Simulation summary

Compound & Space group & System & Functional & Remark & Result \\
\hline
a-In$_2$O$_3$ & - & In atom (bonded to 5 O; 2.10 Å from the defect) at an O vacancy (charge +2; the missing O was bonded to 3 In; nearest metals In at 2.0 Å, In at 2.1 Å, In at 2.2 Å, In at 3.4 Å and In at 3.6 Å) & DFT (r2SCAN) & not checked against measurements; a learned potential made the glass; without the cell's charged background, about 0.2 eV higher per unit of positive charge; with the core hole its sign may differ & initial-state ΔBE(In 1s) vs. the In mean in the defect-free film 0.17 eV; ΔE$_B$(In 1s, initial state) with respect to the same site in the defect-free cell 0.29 eV \\
monoclinic HfO2 & P21/c & Ba on Hf's site next to Sr on Hf's site, in its lowest form at each charge & DD-r2SCAN & not checked against measurements & lowest eigenvalue of the elastic dipole tensor in charge state -2, with the Fermi level at the VBM (positive for lattice expansion) 26.3 eV; middle principal elastic dipole moment at charge -2, Fermi level at VBM (sign convention: positive expands the crystal) 37.6 eV; P$_1$ in the -2 charge state for E$_F$ = E$_v$ (elastic dipole principal values ordered P$_1$ ≥ P$_2$ ≥ P$_3$, positive for dilatation of the crystal) 60.3 eV \\
COOH adsorbed on Ru(10-15) precovered with 5.9 C2H5 per nm² & - & 1.35 nm² cell & r2SCAN+rVV10//rev-vdW-DF2 & the same calculation in rev-vdW-DF2 missed its lab check on clean surfaces; the layer rearranges into a higher form than its reference, and a lower one may exist; the layer has a lower arrangement that the search missed; the search may have missed a lower arrangement of the layer & formation energy (gas-phase references: H$_2$O, CH$_4$, H$_2$) 1.45 eV; coverage-induced change in adsorption energy from the clean surface (positive if weaker) 0.59 eV \\
bare Pd(111) & - & ordered monolayer of the carboxylic acid C7H6O2 (R-COOH → RCOO* + ½ H2, R = phenyl) & BEEF-vdW on rev-vdW-DF2 geometries & this kind of calculation missed its lab check; r2SCAN+rVV10's magnetism here may be an artefact; at one density or more, without spin, though the layer may be magnetic & most stable coverage by energy per molecule (among 3.81, 4.36 and 5.09) 3.81 molecules/nm² \\
Zn/W co-substituted Pca2₁ ZrO$_2$ (Zn on 6.25% of cation sites, W on 6.25% of cation sites) & - & zero external stress, random alloy modelled by one Zr$_{28}$Zn$_2$W$_2$O$_{64}$ SQS & r2SCAN+rVV10 & not checked against measurements & Hill-averaged bulk modulus 190 GPa; Hill-averaged shear modulus 97 GPa \\
SiGe (F-43m) with Be on 3.12% of the Ge sites (7.3×10²⁰ cm⁻³) & - & ordered alloy, periodic array of neutral dopants, at the undoped r2SCAN lattice, no spin-orbit coupling & HSE06 on r2SCAN geometries & not checked against measurements & rms hole–impurity matrix element times supercell volume at momentum transfer 0.57 Å⁻¹, 0.34 eV from the band edge 86 eV Å³ \\
CaF2 & Fm-3m & O on F's site next to Y on Ca's site, charge 0, atom: Ca with 1 O at 2.30 Å and 7 F at 2.36 to 2.43 Å, 2.3 Å from the defect & PBEsol ΔSCF on r2SCAN geometries & such values missed their lab check, which had only other elements & Ca 2p core-electron binding energy shift (ΔCEBE) relative to the pristine lattice -0.59 eV \\
monoclinic ZrO2 & P21/c & La on Zr's site next to N on O's site, charge +3, spin 1/2, on the O site with 3 Zr at a mean 2.09 Å, about C1 symmetry & r2SCAN on HSE06 geometries & - & spin population summed over all La atoms 0.00 electrons; spin population summed over all N atoms 0.64 electrons; spin population summed over all O atoms 0.33 electrons; spin population summed over all Zr atoms 0.02 electrons \\
β-Si3N4(0001) with 6.0 NH2 and 6.0 NH per nm² & - & band of the N-H stretch of hydrogen-bonded NH2 bonded to Si (the higher in wavenumber of 2 such; one mode per cell) at the reacting site before the step N-H* + N-Hf(NH2)3* → (N)2Hf(NH2)2* + NH3 (earlier: HfCl4 binds at N-H and loses Cl as HCl, then NH3 replaces the grafted group's Cl with NH2, releasing HCl (three times)), 1.5 nm² cell & DFT (PBEsol) & not checked against measurements & IR intensity per cell with the field normal to the surface 64 km/mol \\
bare AlN (10-10) substrate & - & surface Al atom (bonded to 3 N, and to Co of the adsorbate; 0.1 Å above the adsorbate-free surface's top heavy atom) beside reacted dicobalt hexacarbonyl tert-butylacetylene (rearranged), areal coverage of 0.59 per square nanometer & r2SCAN+rVV10 & other products may be lower & d$_{min}$(Al–N) 1.85 Å; maximum Al–N bond length 1.98 Å; d(Al–Co_ads) 2.44 Å \\
CHOH* on Ir(111) bearing 2.5 pre-adsorbed N,N′-dimethylacetamidinate (Me-amd) ligands per nm² & - & 1.61 nm² cell, Me-amd: N,N'-dimethylacetamidinate & r2SCAN+rVV10//rev-vdW-DF2 & the same calculation in rev-vdW-DF2 missed its lab check on clean surfaces & formation energy (gas-phase references: CH$_4$, H$_2$O, H$_2$) 1.24 eV \\
H-terminated diamond(111) (one H per surface C atom) & - & band of the C-H stretch of CH bonded to three C (the higher in wavenumber of 2 such; 3 modes per cell) at the reacting site after the step C-H* + Hf(NMe2)4 → C-Hf(NMe2)3* + HNMe2, slab model with a cell area of 0.9 nm² & rev-vdW-DF2 & the product may have lower forms & mean bond length ⟨r⟩ of the stretching bonds 1.108 Å \\